ωB97M-V//ωB97X-D3(BJ) run on gaseous RuCpEt(CO), name: carbonyl(cyclopentadienyl)(ethyl)ruthenium (remark: not checked against measurements) finished: vertical ionization energy = 7.54 eV, adiabatic ionization energy = 7.04 eV, adiabatic electron affinity (the anion is rearranged) = 0.69 eV, anion vertical detachment energy (the anion is rearranged) = 1.71 eV
DFT (r2SCAN) run on HfZrO4 (space group Pc), Li migration by the interstitial mechanism, an ordered alloy, path: the lowest for long-range travel along one line, charge +1 (remark: not checked against measurements) finished: migration barrier = 1.19 eV
LAK on r2SCAN geometries run on low-density amorphous InGaZnO₄ (4.75 g/cm³), Zn atom (bonded to 4 O; 3.75 Å from the defect) at interstitial H (charge -1; as H on metal; nearest metals Zn at 1.6 Å, In at 2.1 Å, Zn at 2.1 Å, Ga at 3.0 Å and In at 3.2 Å) (remark: such values missed their lab check; a learned potential made the glass; usually not the lowest form at this charge) finished: quadrupole coupling C_Q of ⁶⁷Zn = 26.6 MHz
DFT (r2SCAN) run on amorphous indium gallium zinc oxide with an atomic ratio of In:Ga:Zn = 5:1:6, O atom (bonded to 2 In and 2 Zn; 3.82 Å from the defect) at an O vacancy holding one H (charge +1; as H on metal; the missing O was bonded to 1 In, 1 Ga and 1 Zn; nearest metals Ga at 1.8 Å, In at 2.0 Å, Zn at 2.8 Å, In at 3.4 Å and Zn at 3.7 Å) (remark: such values missed their lab check; a learned potential made the glass) finished: quadrupole coupling C_Q of ¹⁷O = 4.96 MHz, field-gradient asymmetry η = 0.40
transition-state theory on r2SCAN+rVV10 run on a-Si₃N₄ surface bearing 4.3 NH₂ groups and 4.3 NH groups per nm², reaction C7H5O2* + H* → PhCOOH at a full inhibitor layer of benzoic acid (bound by PhCOOH + NH2* → C7H5O2* + NH3; 4.3 per nm²), 1.16 nm² cell (remark: this method missed its lab check on layers' densities and losses; its edge-sharing tetrahedra may be unusually reactive; one patch of a glass that a learned potential made; other bonds change too; the saddle may be that of another motion; the slab has a lower form) finished: log10 of the reverse rate constant in s⁻¹ (250 °C) = 12.3
ωB97M-V/C-PCM//B3LYP-D4 run on aqueous cleavage of the Si-O bond of Si(OH)-O at a bridgehead of the cage Si(OSiH2O)3SiH (a cluster model of SiO2) by H3PO4, 3 further explicit waters, etchant at 1 mol/L, associative path (remark: this method missed its lab check; the change with temperature is unreliable) finished: log10 of the Eyring rate per bond in s⁻¹ (80 °C, 1 mol/L of etchant) = -0.7, log10 of the Eyring rate per bond in s⁻¹ (160 °C, 1 mol/L of etchant) = -0.4
ωB97M-V//ωB97X-D3(BJ) run on gas-phase dissociative electron attachment e⁻ + Si(OH)(OtBu)3 → Si(OH)(OtBu)2⁻ + OtBu (remark: not checked against measurements) finished: thermochemical threshold energy at 0 K = 4.09 eV
rev-vdW-DF2 run on surface reaction Al(CH₃CH(CH₂)CH₃)3F(ads) → Al(CH₃CH(CH₂)CH₃)3(ads) + F(ads) on RuAl(100) with Al termination (remark: this method puts whole depositions too far uphill) finished: reaction energy (each species adsorbed separately) = 0.49 eV
DFT (r2SCAN) run on wurtzite-type GaN with strontium substituted on 25% and germanium on 25% of the cation sites, stress-free, one quasi-random Ga24Sr12Ge12N48 cell, single domain (remark: the same calculation in r2SCAN+rVV10 missed its lab check; the gap is narrow, which makes responses unsure) finished: piezoelectric constant d33 = 4.6 pm/V, piezoelectric constant d31 = -1.7 pm/V, piezoelectric constant d15 = -1.8 pm/V, piezoelectric constant d33,f of a clamped film (along c) = 3.44 pm/V
r2SCAN with spin–orbit coupling + Boltzmann transport with a constant mean free path run on half-Heusler BiNiMg (space group F4̄3m), r2SCAN structure (remark: the same calculation in r2SCAN missed its lab check) finished: ordinary weak-field Hall coefficient at 295 K (negative if electron-like) = 2.46 ×10⁻¹⁰ m³/C
transition-state theory on r2SCAN+rVV10 run on pristine Mo(110), MoCl5 adsorbed on a full inhibitor layer of C6H6 (bound by C6H6 → C6H5* + ½ H2; 2.6 per nm²), 1.54 nm² cell, gas at 10 Pa (remark: not checked against measurements; the adsorbed precursor is ionized, so this holds only at about one per cell; with estimated vibrations) finished: log10 of the equilibrium fractional coverage by the intact molecule, ignoring reactions (400 °C) = -0.1
DFT (r2SCAN) run on Sc substituting for Al at the asymmetric 35.4° grain boundary (1 -4 1)/(-11 -4 5) (Σ27) in L12 Al3Sc, lowest arrangement found, 1.88 antisite atoms per nm² (remark: not checked against measurements) finished: segregation energy from a substitutional site in bulk Al3Sc (negative if bound) (mean per antisite atom) = -1.43 eV
a collision-limit estimate on CCSD(T)//PBE0-D3(BJ) with Lindemann falloff run on the gas-phase reaction CH3CHCH2 → CH2CH + CH3 (remark: not checked against measurements) finished: log10 of an upper bound on the rate constant in s⁻¹ (300 °C, in 100 Pa of N2) = -19.6
B2GP-PLYP-D3(BJ)//ωB97X-D3(BJ) run on gas-phase dissociative electron attachment e⁻ + TeCl(NHMe) → Te(NHMe) + Cl⁻ (remark: not checked against measurements) finished: thermochemical threshold energy at 0 K = -0.81 eV
r2SCAN+rVV10 run on wurtzite GaN with Mg on 8.33% of the cation sites and Hf on 8.33% of the cation sites, stress-free, one quasi-random Ga40Mg4Hf4N48 cell (remark: this method missed its lab check) finished: optical permittivity perpendicular to c = 5.50, optical permittivity along c = 5.69
a mean-field microkinetic model on r2SCAN+rVV10//rev-vdW-DF2 (worse than guessing on published processes) run on thermal ALD of CoSi2 on Si-terminated CoSi2(111) from Co(tmeda)Cl2, then SiHCl3, then H2, doses: 10 Pa for 2 s then 100 Pa for 10 s then 100 Pa for 10 s, with 5 s purges, tmeda: tetramethylethylenediamine (remark: this model missed its lab check; growth from the precursor alone may be false; the precursor already loosens a ligand as it lands; the model has no sink for the precursor's carbon, so any that stays limits growth; some by-products' volatility is assumed; saturation is unsure, as dense layers rebuild the surface; no growth of CoSi2; that may be false, as this functional puts deposition too far uphill) finished: net Co growth per cycle (100 °C) = 0.00 atoms/nm², net Si growth per cycle (100 °C) = 0.00 atoms/nm²
RPBE//rev-vdW-DF2 run on AlH adspecies on the Al termination of Al₃Ta(110) (remark: the same calculation in rev-vdW-DF2 missed its lab check) finished: formation energy (against Al(s) and H2(g)) = 0.53 eV
hybrid DFT (HSE06) run on zinc-blende Si₀.₅Ge₀.₅, C on the Si site neighboring an interstitial H atom (C_Si–Hᵢ), an ordered alloy, charge 0, spin 1/2, about C3v symmetry, nucleus: Ge with 4 Si at 2.39 to 2.40 Å, 7.54 Å from the atom with the most spin, mean of 3 alike (remark: the isotropic part lacks core polarization) finished: principal ⁷³Ge hyperfine value (smallest in size) = -3.02 MHz, principal ⁷³Ge hyperfine value (middle in size) = -3.19 MHz, principal ⁷³Ge hyperfine value (largest in size) = -3.97 MHz
r2SCAN-D4/SMD//B3LYP-D4 with no outer waters run on complexation equilibrium [Pd(H₂O)₄]²⁺ + C₃H₃N₂⁻ ⇌ [Pd(C₃H₄N₂)(OH)(H₂O)₂]⁺ + H₂O in water, ligand, in any protonation state: pyrazole (remark: the same calculation in ωB97M-V/SMD missed its lab check; the method's mean absolute error on like measurements is 8.8 log units) finished: log10 of the binding constant at 25 °C = 33.5
r2SCAN+rVV10 run on monoclinic P21/c HfO₂ doped with 6.25% Ti on the cation sites, clamped to the polar phase's (111) plane at 0% biaxial strain, in its own lowest orientation, one quasi-random Hf30Ti2O64 cell (remark: the monoclinic phase is strongly distorted) finished: mean Born effective charge of Ti = 5.23 e, mean Born effective charge of Hf = 5.23 e, mean Born effective charge of O = -2.61 e
r2SCAN+rVV10 run on wurtzite Al₀.₇₅Sc₀.₂₅N in which Hf replaces 8.33% of the cations and C replaces 8.33% of the anions, stress-free, one quasi-random Al32Sc12Hf4C4N44 cell, uniform polarization reversal through the layered hexagonal structure (remark: this method missed its lab check; real films switch at far lower fields) finished: intrinsic coercive field from the path's steepest slope (forward) = 13.9 MV/cm, intrinsic coercive field from the path's steepest slope (backward) = 11.3 MV/cm
RPBE//rev-vdW-DF2 run on CH₃N(CH₃)CH₂CHN(CH₂)CH₃ adsorbed on CoAl(110) exposing both Al and Co atoms (remark: the same calculation in rev-vdW-DF2 missed its lab check) finished: formation energy (against CH4(g), NH3(g) and H2(g)) = 7.97 eV
r2SCAN+rVV10 run on NH₂/hydroxylated m-ZrO₂(1̄11), bridging OH density 4.5 nm⁻², coverage 0.75 per nm², intact finished: net Bader charge on the adsorbate = -0.07 e, vacuum level shift on adsorption = -0.23 eV, magnitude of the adsorbate's Hirshfeld spin moment = 0.80 μB
rev-vdW-DF2 run on CH₃* on Rh(111), 1.01 nm² cell finished: work function (9.9 per nm²) = 4.57 eV, mean Bader charge per adsorbate (9.9 per nm²) = -0.18 e
r2SCAN+rVV10 run on a 2-atom Fe cluster on bare TiN(111), ending in Ti, lowest form found, unreacted with the surface (remark: this method missed its lab check; the program warned about an electronic state; the slab's magnetism may be an artefact) finished: binding energy per atom against isolated adatoms (positive if bound) = 0.13 eV, energy to detach one atom as an isolated adatom = 0.26 eV, energy per atom relative to the bulk metal = 0.81 eV, binding energy per atom against free atoms (positive if bound) = 4.08 eV
PBE0-D3(BJ) run on gaseous Ta(OH)3 finished: Ta-O distance (centre to ligand) = 1.854 Å, intrinsic atomic orbital charge on the central Ta = 0.99 e, Bader charge on the central Ta = 1.91 e
TASK on r2SCAN geometries run on SiGe (F-43m) with P on 3.7% of the Ge sites (8.7×10²⁰ cm⁻³), ordered alloy, periodic array of neutral dopants, at the undoped r2SCAN lattice, no spin-orbit coupling (remark: not checked against measurements; the Fermi level is uncertain) finished: Fermi level above the conduction band edge = 0.252 eV
r2SCAN+rVV10 run on a-TiO₂ with an OH site density of 4.1 sites/nm², reaction C6H6N* + H* → aniline at a full inhibitor layer of aniline (bound by aniline + OH* → C6H6N* + H2O; 2.7 per nm²), 1.46 nm² cell (remark: this method missed its lab check on layers' densities and losses; one patch of a glass that a learned potential made) finished: activation barrier = 0.55 eV, reaction energy (to the adsorbed products) = -0.29 eV, reaction energy (to the separated products) = 1.14 eV, desorption energy of the gaseous product = 1.43 eV
HSE06 (partly with r2SCAN force constants) + T-matrix run on cubic BN, Si on the B site (Si_B), charge +1 (remark: not checked against measurements; the defect's scattering is probably a little low; a weak resonance can come from the cell's size) finished: resonant phonon-scattering frequency = 12 THz
scalar-relativistic r2SCAN run on He–Mn pair (neutral atoms, isolated), lowest electronic state found, positive if the Mn end is positive finished: dipole moment (0.25 Å apart) = 0.49 D, dipole moment (0.3 Å apart) = 0.56 D, dipole moment (0.35 Å apart) = 0.98 D, dipole moment (0.4 Å apart) = 1.24 D, dipole moment (0.45 Å apart) = 1.53 D, dipole moment (0.5 Å apart) = 1.77 D
LDA on PBEsol geometries run on RuSi (space group Pm-3m), randomly placed Ru atoms on Si sites, 2.8 per 100 lattice sites, or 6% of the Si sites finished: density of states at the Fermi level = 0.26 states/(eV atom)
hybrid DFT (HSE06) run on AlN, Si on the Al site neighboring a N interstitial (Si_Al–Nᵢ), in its lowest form at each charge (remark: not checked against measurements) finished: change in formation energy at a hydrostatic volume change of -1.5% (charge +1, Fermi level at the valence band top) = 148 meV, change in formation energy at a hydrostatic volume change of +1.5% (charge +1, Fermi level at the valence band top) = -142 meV, change in formation energy at -2% biaxial strain in the (001) plane (charge +1, Fermi level at the valence band top) = 208 meV, change in formation energy at +2% biaxial strain in the (001) plane (charge +1, Fermi level at the valence band top) = -262 meV, change in formation energy at -1% strain under uniaxial stress along [100] in the most favourable orientation (charge +1, Fermi level at the valence band top) = -56 meV, change in formation energy at +1% strain under uniaxial stress along [100] in the most favourable orientation (charge +1, Fermi level at the valence band top) = -94 meV